Formula, Space group, Case, Functional, Remark, Result
reaction Al(EtCp)(CH3)2* → Al(EtCp)(CH3)* + CH3* on Al-terminated NiAl(100), -, -, rev-vdW-DF2, -, "Al-C bond length in the transition state (breaking bond) 3.48 angstrom; ν_imag of the transition state (magnitude, slab frozen) 197 cm⁻¹; ZPVE correction to the forward barrier height -0.04 eV"
Ru(CH3)Cl(CO)3 on Al/Ru-terminated RuAl(110), -, -, r²SCAN+rVV10//rev-vdW-DF2, the same calculation in rev-vdW-DF2 missed its lab check; the slab's lower magnetic state isn't used, "energy of formation from Ru(s), CH4(g), H2O(g), HCl(g) and H2(g) 2.25 eV"
clean zincblende ZnS(110), -, "etch step *SH + *SH → *S + H2S(g) (H2S forming from SH and a neighbouring SH; once the site has reacted with 2 HF), periodic surface cell, 1.22 nm² in area", r²SCAN+rVV10, the saddle covers only a later part of the step; the saddle may be that of another motion, "S-H separation at the saddle point (bond formed in the reaction) 1.40 angstrom; S-H separation at the saddle point (bond broken in the reaction) 2.16 angstrom; length of the shortest of 3 scissile S-Zn bonds in the transition-state geometry 2.45 angstrom; length of the longest of 3 scissile S-Zn bonds in the transition-state geometry 3.62 angstrom; lower bound on ν‡, the imaginary frequency at the saddle point 45 cm⁻¹"
reaction TiCpCl3* + SiH3* → TiCpCl2* + SiH3Cl* on Si/Ti-terminated Ti5Si3(0001), -, -, harmonic transition-state theory on optB88-vdW//rev-vdW-DF2, the same calculation in rev-vdW-DF2 missed its lab check on barriers; the program warned about an electronic state, "log10 of the forward rate coefficient in s⁻¹ per surface site at 200 °C, for unit coverages of the reactants -10.0; log10 of the forward rate coefficient in s⁻¹ per surface site at 300 °C, for unit coverages of the reactants -6.0; log10 of the forward rate coefficient in s⁻¹ per surface site at 400 °C, for unit coverages of the reactants -3.2"
non-crystalline Ga-Zn oxide of metal composition Ga:Zn = 5:1, -, "Ga atom (bonded to 5 O; to 4 O without the defect; 3.23 Å from the defect) at interstitial H (charge -1; as a hydroxyl; nearest metals Ga at 2.4 Å, Ga at 2.6 Å, Ga at 2.7 Å, Zn at 3.0 Å and Ga at 3.2 Å)", HSE06 on r²SCAN geometries, such values missed their lab check; a learned potential made the glass; metals trap two of the electrons, NQCC C_Q for Ga-71 -18.1 MHz
N2O adsorbed on the (0001) surface of Ru precovered with 1.9 chd per nm², -, "1.59 nm² cell, chd: 1,3-cyclohexadiene", rev-vdW-DF2, -, adsorbate net charge from Bader charge analysis -1.29 e; ΔWF on adsorption 0.15 eV; upper end of the adsorbate's harmonic vibrational spectrum 857 cm⁻¹
α-cristobalite SiO2(101) surface with 4.9 single silanol groups per nm², -, "band of the O-H stretch of weakly hydrogen-bonded OH bonded to Si (the higher in wavenumber of 2 such; 2 modes per cell) at the reacting site before the step O-H* + SiMe3(NEt2) → O-SiMe2(NEt2)* + CH4, computational cell 1.6 nm² in area", r²SCAN+rVV10, -, "mean length of the bonds involved in the stretch 0.964 angstrom; k∥ (Cartesian, interatomic, along the bond) 48.9 eV/Å²; hydrogen-bonded H···O separation 2.55 angstrom"
non-crystalline In-Ga oxide of metal composition In:Ga = 1:2, -, "In atom (bonded to 6 O; to 5 O without the defect; 3.69 Å from the defect) at an O vacancy holding two H (charge 0; as two H on metals; the missing O was bonded to 1 In and 2 Ga; nearest metals Ga at 2.0 Å, Ga at 2.2 Å, In at 2.3 Å, Ga at 2.8 Å and Ga at 3.5 Å)", DFT-r2SCAN, not checked against measurements; a learned potential made the glass; with the core hole its sign may differ, "initial-state In 1s core-level binding energy shift relative to the In average in the defect-free film 0.01 eV; ΔEB(In 1s, initial state) with respect to the same site in the defect-free cell 0.00 eV"
a-HfO2/a-InGaZn4O7 stack, -, Zn atom (bonded to 1 H at 1.84 Å and 4 O at 2.01 to 2.18 Å; bonded to the added H; 0.2 Å into the amorphous InGaZn4O7 from the interface) at an O vacancy with added 2 H (charge +2; 1.4 Å into the amorphous InGaZn4O7 from the interface) in a stack, HSE06 ΔSCF, atoms' shifts narrowly missed their lab check; one small model of the interface; includes a wider rearrangement of the stack; atoms move off their sites, Zn 2p CLS vs. the same atom with the defect absent 0.16 eV
zinc-blende-type AlN alloyed with Nd at a cation fraction of 4.17%, -, "relaxed lattice parameters and positions (zero stress), one Al46Nd2N48 SQS, no configurational averaging", DFT-PBEsol, not checked against measurements, a-axis length 4.420 angstrom
non-crystalline Ga-Zn oxide of metal composition Ga:Zn = 2:1, -, "Ga atom (bonded to 4 O; to 5 O without the defect; 2.45 Å from the defect) at an O vacancy (charge +2; the missing O was bonded to 3 Ga and 1 Zn; nearest metals Ga at 2.4 Å, Ga at 2.4 Å, Ga at 2.5 Å, Zn at 2.7 Å and Zn at 3.0 Å)", DFT-r2SCAN, such values missed their lab check; a learned potential made the glass; includes a lasting rearrangement of the glass, NQCC C_Q for Ga-71 15.1 MHz; electric-field-gradient (EFG) asymmetry η 0.65
gallium arsenide, "F-43m, cubic", "interstitial F at the perfect screw dislocation, Burgers vector 1/2⟨110⟩, line along ⟨110⟩, core structure: glide set, reconstructed with a double period, one defect per 16.0 Å of line", dielectric-dependent r²SCAN hybrid on r²SCAN geometries, the same calculation in r2SCAN missed its lab check in Si, "dislocation binding energy with the Fermi level at the middle of the band gap, positive if attractive, defect charge -1 in the bulk and +1 at the dislocation core 1.91 eV"